DFT results

Mo8V in I4/mmm, #139 | DFT (LDA) | average DOS within approximately ±0.2 eV of the Fermi level 0.552 states/eV per atom